At the rVV10 level, Mo5S2Se6Te2 (P3m1) (on the lattice of Hf5S2Se6Te2) shows a calculated band gap of 0.00 eV.

At the r2SCAN meta-GGA level, orthorhombic Cu2NaKBr4 (I222) shows a calculated band gap of 2.32 eV.

At the DFT (PBEsol) level, orthorhombic GaCu5 (Cmmm) ((001) plane strained biaxially by +2%, remaining dimensions unchanged) shows a calculated band gap of 0.00 eV.

According to r2SCAN meta-GGA, B20 NiSi (P213) (-2.4% uniaxial strain along [001]) has a calculated band gap of 0.00 eV. In the lab, unstrained NiSi (Pnma) shows a band gap of 0 eV (metallic, no gap).

At the TPSSh level, orthorhombic gallium orthoarsenate (Cmmm) shows a calculated band gap of 2.01 eV.

At the DD-RSH-CAM level, rhombohedral Pb2TeI2 (R-3m) shows a calculated band gap of 2.19 eV.

At the HSE06 hybrid DFT level, In7As2Sb5 (R3m) (-1.5% uniaxial strain along [11-20]) shows a calculated band gap of 0.00 eV.

According to DFT (PBEsol), tetragonal SnCu2 (P4/nmm) has a calculated band gap of 0.00 eV.

According to r2SCAN+SOC, monoclinic IrNaSeS (Cm) has a calculated band gap of 1.17 eV.

At the HSE06 hybrid DFT level, monoclinic NiNb (P2_1/m) (same cell size and shape as MoNi) shows a calculated band gap of 0.00 eV.

According to HSE06 hybrid DFT, orthorhombic CuIr2Ta (Immm) has a calculated band gap of 0.00 eV.

According to r2SCAN+D3(BJ)-ATM, Ti2VSi3 (Amm2) (at 12 GPa) has a calculated band gap of 0.00 eV.

According to HSE03+SOC, YMgAl (P-62m) has a calculated band gap of 0.00 eV.

At the DFT-LDA level, Rb2TeCl4I2 (I4/mmm) (at 4.5 GPa) shows a calculated band gap of 0.82 eV.

According to PBEsol+DMFT, hexagonal InCuTi4N2 (P-6m2) has a calculated band gap of 0.00 eV.

At the HSE06 hybrid DFT level, monoclinic HfCaGeO5 (C2/c) ((001) plane strained biaxially by +3%, remaining dimensions unchanged) shows a calculated band gap of 5.35 eV.

At the HISS level, cubic aluminium arsenate (F-43m) shows a calculated band gap of 7.32 eV.

At the PBE0 level, monoclinic Sn3Ge3S2Te4 (Cm) (remark: doubtful: the cells may differ in a second way, such as a distortion that only some of them made, so their differences needn't come from the stated change) shows a calculated band gap of 1.07 eV.

At the r2SCANh level, orthorhombic AgSrAsO4 (Cmcm) shows a calculated band gap of 2.77 eV.

At the DFT (PBEsol) level, anatase-type TaNO ((001) plane strained biaxially by +1.5%, remaining dimensions unchanged) shows a calculated band gap of 1.45 eV. Measurements on unstrained TaNO (P21/c) find a band gap of 2.29 eV.

According to HSE06 hybrid DFT, LiScC (F-43m) (+1% uniaxial strain along [111]) has a calculated band gap of 1.70 eV.

At the HSE06+D3 level, HP1-SiS2 (P21/c) (at 8 GPa) shows a calculated band gap of 3.16 eV.

At the HSE06 hybrid DFT level, trigonal MgLiNaSe2 (P3m1) shows a calculated band gap of 3.13 eV.

At the HSE06 hybrid DFT level, tetragonal Sn2CaSb (P4/mmm) ((001) plane strained biaxially by -4.5%, remaining dimensions unchanged) shows a calculated band gap of 0.00 eV.